Calculated properties

C2H10F4MoN2O2 in P-1, no. 2 by r²SCAN+U+rVV10 → mean Bader charge (N) -1.16 e, mean Bader charge (H) 0.35 e, mean Bader charge (Mo) 2.96 e, mean Bader charge (C) 0.30 e, mean Bader charge (O) -0.89 e, mean Bader charge (F) -0.73 e
La3Au3In8 intermetallic in C2/m, no. 12 by DFT-r2SCAN → nearest neighbours (Au–In) 2.72 Å, nearest neighbours (In–In) 2.96 Å, nearest neighbours (La–In) 3.32 Å
Mg5HfIn6 in Immm by DFT-r2SCAN → wavelength (dip in reflectance) 570 nm, reflectance (dip in reflectance) 68 %
CdAlSbTe in R3m, no. 160 by r²SCAN+rVV10 → bulk modulus 49 GPa